First-principles data

## Cu6ZnAl (P-6m2, no. 187), neutral C interstitial defect (C(i)), 24-atom cell, from the pure elements
PET-OMAD-S (machine-learned potential) results
energy of formation: 2.56 eV